Computed values

With r2SCAN+rVV10, we obtain for a gain peak (mostly the antisymmetric N-H stretch of NH2 bonded to Si) in the infrared difference spectrum (after less before, reacting groups only, field normal to the surface, 20 cm-1 line width) of the step N-H* + HfCl4 → N-HfCl3* + HCl on NH₂/H-terminated Si(100)-(2×1) (one of each per dimer, all NH₂ on the same side of the dimer row) (1.2 nm² supercell) (remark: not checked against measurements; this method's intensities are noisy on Si and Ge, and weak ones by twofold or more; the product may have lower forms) an integrated absorption intensity A gained per cell, as for one IR line of equal height of 1.4 km/mol.
Calculations on a gain peak (mostly the antisymmetric C-H stretch of CH3 bonded to Si) in the infrared difference spectrum (after less before, reacting groups only, field normal to the surface, 20 cm-1 line width) of the step O-H* + SiMe3Cl → O-SiMe2Cl* + CH4 on amorphous SiO2 with 4.1 OH per nm² (1.5 nm² cell) with r2SCAN+rVV10 (remark: not checked against measurements; one small patch, and a learned potential made the glass; the product may have lower forms) yield an integrated absorption intensity A gained per cell, as for one IR line of equal height of 2.3 km/mol.